First-principles data

CsCl-type TiCo
functional: BEEF-vdW
μ_spin(Ti): 0.07 Bohr magnetons
μ_spin(Co): 1.07 Bohr magnetons

TiBr₂ (P3̄m1)
functional: revPBE+D3
μ_spin(Ti): 0.00 Bohr magnetons

Ti4Ni2O (Fd-3m)
functional: GGA-PBEsol
μ_spin(Ti): 0.12 Bohr magnetons